{"formula": "trigonal Hf2N2S (01-11) on a rhombohedral CaCN2 (01-12) substrate", "xc": "r²SCAN+rVV10 with HSE06 band edges", "valence offset (film less substrate) [eV]": 1.43, "conduction offset (film less substrate) [eV]": -1.68}
{"formula": "P-31m BaSb2O6(10-11) on R-3c Al2O3(01-12)", "xc": "r²SCAN+rVV10 with HSE06 band edges", "valence offset (film less substrate) [eV]": -0.296, "conduction offset (film less substrate) [eV]": -3.63}
{"formula": "zinc-blende AlSb (110) on a rhombohedral RbLaS2 (10-14) substrate, coincidence cell 2", "xc": "r²SCAN+rVV10 with HSE06 band edges", "valence offset (film less substrate) [eV]": 1.73, "conduction offset (film less substrate) [eV]": -0.145}
{"formula": "Pnma InSbS3(001) on Fm-3m PbTe(111)", "xc": "r²SCAN+rVV10 with HSE06 band edges", "valence offset (film less substrate) [eV]": -1.97, "conduction offset (film less substrate) [eV]": -0.198}
{"formula": "Pn-3m Cu2O(110) on P4mm BaTiO3(100)", "xc": "r²SCAN+rVV10 with HSE06 band edges", "valence offset (film less substrate) [eV]": 2.17, "conduction offset (film less substrate) [eV]": 0.841}
{"formula": "hexagonal ZnO (11-20) on a cubic CaO (100) substrate, coincidence cell 2", "xc": "r²SCAN+rVV10 with HSE06 band edges", "valence offset (film less substrate) [eV]": -0.555, "conduction offset (film less substrate) [eV]": -3.35}
{"formula": "trigonal Se (10-10) on a monoclinic Nb2O5 (001) substrate", "xc": "r²SCAN+rVV10 with HSE06 band edges", "valence offset (film less substrate) [eV]": 3.16, "conduction offset (film less substrate) [eV]": 0.629}
{"formula": "rhombohedral CsICl2 (01-12) on a tetragonal BaCu2O2 (112) substrate", "xc": "r²SCAN+rVV10 with HSE06 band edges", "valence offset (film less substrate) [eV]": -0.00595, "conduction offset (film less substrate) [eV]": 0.616}
{"formula": "trigonal MgO2H2 (0001) on a cubic GaAs (110) substrate, coincidence cell 2", "xc": "r²SCAN+rVV10 with HSE06 band edges", "valence offset (film less substrate) [eV]": -0.547, "conduction offset (film less substrate) [eV]": 4.69}
{"formula": "hexagonal AlN (10-10) on an orthorhombic SiSe2 (010) substrate", "xc": "r²SCAN+rVV10 with HSE06 band edges", "valence offset (film less substrate) [eV]": 0.270, "conduction offset (film less substrate) [eV]": 3.26}
{"formula": "delafossite CuCrO2 (01-12) on a cubic GaAs (110) substrate", "xc": "r²SCAN+rVV10 with HSE06 band edges", "valence offset (film less substrate) [eV]": -1.02, "conduction offset (film less substrate) [eV]": 0.937}
{"formula": "cubic HfO2 (110) on a cubic BaO (100) substrate", "xc": "r²SCAN+rVV10 with HSE06 band edges", "valence offset (film less substrate) [eV]": -0.745, "conduction offset (film less substrate) [eV]": 1.46}
{"formula": "half-Heusler YPtSb (110) on a cubic BaSnO3 (110) substrate, coincidence cell 2", "xc": "r²SCAN+rVV10 with HSE06 band edges", "valence offset (film less substrate) [eV]": 3.61, "conduction offset (film less substrate) [eV]": 1.67}
{"formula": "tetragonal AlGaAs2 (001) [zincblende (100)] on a cubic PrN (100) substrate", "xc": "r²SCAN+rVV10 with HSE06 band edges", "remark": "4f levels left out", "valence offset (film less substrate) [eV]": 0.372, "conduction offset (film less substrate) [eV]": 1.70}
{"formula": "tetragonal Rb2HgO2 (001) on a cubic SiGe (110) substrate", "xc": "r²SCAN+rVV10 with HSE06 band edges", "valence offset (film less substrate) [eV]": -0.701, "conduction offset (film less substrate) [eV]": 1.68}
{"formula": "orthorhombic MgB7 (010) on a cubic Ge (110) substrate", "xc": "r²SCAN+rVV10 with HSE06 band edges", "valence offset (film less substrate) [eV]": -0.289, "conduction offset (film less substrate) [eV]": 1.19}
{"formula": "cubic BP (111)B on an antifluorite Li2O (111) substrate", "xc": "r²SCAN+rVV10 with HSE06 band edges", "valence offset (film less substrate) [eV]": 3.52, "conduction offset (film less substrate) [eV]": -1.20}
{"formula": "hexagonal MoS2 (0001) on a cubic CaTe (100) substrate", "xc": "r²SCAN+rVV10 with HSE06 band edges", "valence offset (film less substrate) [eV]": -0.826, "conduction offset (film less substrate) [eV]": -1.40}
{"formula": "cubic SrO (100) on an orthorhombic ScAlN2 (110) [wurtzite (10-10)] substrate, coincidence cell 3", "xc": "r²SCAN+rVV10 with HSE06 band edges", "valence offset (film less substrate) [eV]": -1.12, "conduction offset (film less substrate) [eV]": -0.553}
{"formula": "cubic Rb2S (111) on a rhombohedral In6WO12 (0001) substrate", "xc": "r²SCAN+rVV10 with HSE06 band edges", "valence offset (film less substrate) [eV]": 2.97, "conduction offset (film less substrate) [eV]": 2.21}
{"formula": "rhombohedral LiRhO2 (10-14) on a tetragonal InGaAs2 (001) [zincblende (100)] substrate", "xc": "r²SCAN+rVV10 with HSE06 band edges", "valence offset (film less substrate) [eV]": -1.32, "conduction offset (film less substrate) [eV]": 1.50}
{"formula": "tetragonal AgGaSe2 (103) on a chalcopyrite CuAlTe2 (103) substrate", "xc": "r²SCAN+rVV10 with HSE06 band edges", "valence offset (film less substrate) [eV]": -0.569, "conduction offset (film less substrate) [eV]": -1.29}
{"formula": "rhombohedral NaLuS2 (10-14) on a cubic GaAs (100) substrate, coincidence cell 2", "xc": "r²SCAN+rVV10 with HSE06 band edges", "valence offset (film less substrate) [eV]": -2.00, "conduction offset (film less substrate) [eV]": -0.0623}
{"formula": "tetragonal InGaP2 (112) [zincblende (110)] on an orthorhombic LaGaO3 (100) substrate", "xc": "r²SCAN+rVV10 with HSE06 band edges", "valence offset (film less substrate) [eV]": 3.44, "conduction offset (film less substrate) [eV]": -0.288}
{"formula": "rhombohedral RbHoS2 (10-14) on a tetragonal BaTiO3 (210) substrate", "xc": "r²SCAN+rVV10 with HSE06 band edges", "remark": "4f levels left out", "valence offset (film less substrate) [eV]": 0.927, "conduction offset (film less substrate) [eV]": 0.798}
{"formula": "cubic GaAs (110) on an orthorhombic Sb2S3 (100) substrate", "xc": "r²SCAN+rVV10 with HSE06 band edges", "valence offset (film less substrate) [eV]": 1.48, "conduction offset (film less substrate) [eV]": 1.00}
{"formula": "P-4m2 InGaP2(100) [zincblende (110)] on P42/mnm GeO2(110)", "xc": "r²SCAN+rVV10 with HSE06 band edges", "valence offset (film less substrate) [eV]": 2.09, "conduction offset (film less substrate) [eV]": 0.117}
{"formula": "tetragonal InGaSb2 (100) [zincblende (110)] on a chalcopyrite CuAlTe2 (001) substrate", "xc": "r²SCAN+rVV10 with HSE06 band edges", "valence offset (film less substrate) [eV]": 0.687, "conduction offset (film less substrate) [eV]": -1.31}
{"formula": "P4/nmm BiOI(001) on I-42d CuInSe2(110)", "xc": "r²SCAN+rVV10 with HSE06 band edges", "valence offset (film less substrate) [eV]": -1.53, "conduction offset (film less substrate) [eV]": -0.259}
{"formula": "trigonal HfS2 (0001) on a hexagonal BeO (11-20) substrate", "xc": "r²SCAN+rVV10 with HSE06 band edges", "valence offset (film less substrate) [eV]": 1.52, "conduction offset (film less substrate) [eV]": -6.23}
{"formula": "cubic KBr (110) on a cubic Ge (110) substrate, coincidence cell 2", "xc": "r²SCAN+rVV10 with HSE06 band edges", "valence offset (film less substrate) [eV]": -3.69, "conduction offset (film less substrate) [eV]": 1.15}
{"formula": "P4/nmm AcOCl(001) on P4/nmm AgLaOS(001)", "xc": "r²SCAN+rVV10 with HSE06 band edges", "valence offset (film less substrate) [eV]": -3.28, "conduction offset (film less substrate) [eV]": 0.0212}